Computed values

SiSTe (P21/c), sheet, 1 layer by vdW-DF-cx => E_vac − E_CBM 3.25 eV
trigonal Cd6S2Se3Te (10-10) surface (P31m, no. 157), 19.3 Å film by LDA => E_vac − E_CBM 4.90 eV
monoclinic RuSe2 (ruthenium diselenide) (C2/m, no. 12), freestanding sheet, 2 layers by HSE06+D3 => E_vac − E_CBM 4.24 eV
rhombohedral HfLa2MgO6 (11-20) surface (R-3, no. 148), 5.7 Å film by vdW-DF-C09 => E_vac − E_CBM 1.64 eV
tetragonal Ag2KPSe4 (100) surface (I-42m, no. 121), 10.3 Å film by MS0 => E_vac − E_CBM 3.39 eV
trigonal H6LiRb2Rh (11-20) surface (P-3m1, no. 164), 8.9 Å film by PBEsol => E_vac − E_CBM 1.98 eV
orthorhombic GePtS (100) surface (Pca21, no. 29), 5.9 Å film by r²SCAN => E_vac − E_CBM 4.58 eV
tetragonal P2SrZn2 (101) surface (I4/mmm, no. 139), 11.2 Å film by r²SCAN => E_vac − E_CBM 3.64 eV